compound; symmetry; method; ΔE_f [eV per atom]
Co4MgGe6; I-42m; r2SCAN; -0.12
Ta2ZrC; Cmmm; r2SCAN; -0.48
RhBa6S; R-3; r2SCAN; -0.65
FeIn2Te4; I-42m; r²SCAN+rVV10; -0.30
ZnCaBaSe3; Cmcm; r²SCAN+rVV10; -1.85
NpNa2RbO5; Immm; r2SCAN; -2.38
InPbRbCl6; P-31c; r²SCAN+rVV10; -1.64
PuNdRb2Te4; P2/m; r²SCAN+rVV10; -1.56